Calculated properties

| crystal | method | remark | log10 k_f(200 °C) in s⁻¹ | log10 k_f(300 °C) in s⁻¹ | log10 k_f(400 °C) in s⁻¹ | lg(k_rev/s⁻¹) at 300 °C, site-normalised, unit coverages |
|---|---|---|---|---|---|---|
| the reaction AlCl2* → AlCl* + Cl* on Al-terminated Al3Ta(110) | harmonic transition-state theory on optB88-vdW//rev-vdW-DF2 | the same calculation in rev-vdW-DF2 missed its lab check on barriers | 7.4 | 8.3 | 8.9 | 12.6 |
| the reaction PFO* → PO* + F* on Mo(110) | harmonic transition-state theory on RPBE//rev-vdW-DF2 | - | 5.3 | 6.7 | 7.6 | 1.5 |